Calculations on Gd substituting for Ba in NiAs-type BaO [P63/mmc] (1 in 18) with PBEsol (remark: doubtful) yield a net μ_spin per cell of 7.061 Bohr magnetons and a maximum atom-resolved spin moment of 6.861 Bohr magnetons.

With r2SCAN+rVV10, we obtain for Al_{V} in V2MgP2O10 [C2/m] (sublattice concentration 1/6) a net μ_spin per cell of 4 Bohr magnetons and a maximum atom-resolved spin moment of 0.787 Bohr magnetons.

Calculations on a neutral Ni-on-Cu antisite in CoNiCuSi [F-43m] (32-atom cell) with r2SCAN+rVV10 (remark: doubtful) yield a net μ_spin per cell of 10.38 Bohr magnetons.

Calculations on Cu substituting for Cd in Ag2CdSiS4 [Pmn21] (1 in 4) with PBEsol (remark: doubtful) yield a net μ_spin per cell of 0.320 Bohr magnetons and a maximum atom-resolved spin moment of 0.052 Bohr magnetons.

Calculations on Mg substituting for V in Y2V2O7 [Fd-3m] (1 in 8) with HSE06 yield a net μ_spin per cell of 5 Bohr magnetons and a maximum atom-resolved spin moment of 0.862 Bohr magnetons.

With r²SCAN, we obtain for Y substituting for Sr in BaSrTiS4 [P21/m] (1 in 4) a net μ_spin per cell of 0.997 Bohr magnetons and a maximum atom-resolved spin moment of 0.375 Bohr magnetons.

Calculations on Fe substituting for Mn in Sr2MnS2F2 [P-4m2] (1 in 4) with r²SCAN yield a net μ_spin per cell of 1 Bohr magnetons and a maximum atom-resolved spin moment of 4.243 Bohr magnetons.

With r²SCAN, we obtain for neutral V_{P} (site 1 of 2) in Al3PAsSb [P1] (calculated in a cell of 48 atoms) a net μ_spin per cell of 1 Bohr magnetons and a maximum atom-resolved spin moment of 0.201 Bohr magnetons.

With LDA+U, we obtain for Rb_{Ba} in NiBa3O4 [R-3c] (sublattice concentration 1/12) a net μ_spin per cell of 9 Bohr magnetons and a maximum atom-resolved spin moment of 1.554 Bohr magnetons.

Calculations on neutral V_{Li} in PdLi2Br6 [P-31m] (calculated in a cell of 27 atoms) with r2SCAN+D3(BJ) yield a net μ_spin per cell of 1 Bohr magnetons and a maximum atom-resolved spin moment of 0.118 Bohr magnetons.

With r²SCAN, we obtain for neutral He_{i} in CuMg2As2O8 [P-1] (calculated in a cell of 26 atoms) a net μ_spin per cell of 2 Bohr magnetons and a maximum atom-resolved spin moment of 0.701 Bohr magnetons.

With r²SCAN, we obtain for NiAl5Ca4O13 [P1] (pair in the close arrangement) a net μ_spin per cell of 6 Bohr magnetons, a maximum atom-resolved spin moment of 1.966 Bohr magnetons and a defect–defect interaction energy (negative if attractive) of -0.097 eV.

With mBEEF, we obtain for Ge substituting for Ga in ScGaAl2N4 [Cmmm] (1 in 4) (remark: doubtful) a net μ_spin per cell of 0.190 Bohr magnetons and a maximum atom-resolved spin moment of 0.114 Bohr magnetons.

Calculations on Te_{Br} in MgRbSbBr6 [P312] (16.7% Te doping) with AM05 (remark: doubtful: the k-mesh, or the interpolation on it, may be too coarse) yield a net μ_spin per cell of 0.500 Bohr magnetons and a maximum atom-resolved spin moment of 0.182 Bohr magnetons.

With PBEsol, we obtain for S substituting for P in Rb2Mg3GeP4 [C222] (1 in 16) (remark: doubtful: the cell isn't fully relaxed) a net μ_spin per cell of 0.976 Bohr magnetons and a maximum atom-resolved spin moment of 0.154 Bohr magnetons.

With r²SCAN, we obtain for neutral V_{Te} in CrKSeTe [R3m] (calculated in a cell of 28 atoms) a net μ_spin per cell of 23 Bohr magnetons and a maximum atom-resolved spin moment of 3.564 Bohr magnetons.